We ran DFT-r2SCAN on orthorhombic Ba₃Ge₅ [Cmcm, #63] (structure optimized with r2SCAN, axes chosen so that c > a > b) and found that its ballistic conductance per unit area across the (111) plane is 0.210 ×10¹⁵ S/m².
When one Zn atom filling a single Pt vacancy 1.0 Å beneath the Si-terminated (011) facet of PtSi (shortest axis b, longest axis c, zinc relaxes out of the lattice site) is calculated with rev-vdW-DF2, the height of the zinc atom over the uppermost atoms of the pristine surface is -0.05 Å, the Zn displacement from the ideal lattice site is 1.08 Å, the shortest Zn–Si distance is 2.52 Å, the shortest Zn–Pt distance is 2.69 Å, the Bader net atomic charge Q(Zn) is 0.36 e and the maximum host-atom displacement is 0.40 Å.